Computed values

anatase TiO<sub>2</sub>(001) hydroxylated to 4.7 terminal OH groups/nm², surface Ti atom (bonded to 5 O, and to O of the adsorbate; 1.5 Å below the adsorbate-free surface's top heavy atom) beside intact adsorbed BuPO3H2, areal coverage of 0.78 per square nanometer
functional: PBEsol ΔSCF on r2SCAN+rVV10 geometries
remark: its lab check passed, but had no case like this; the real surface's full reconstruction is left out; less sure for a transition metal in a compound
core-level Ti 2p3/2 binding-energy shift (relative to the substrate's own line): 0.14 eV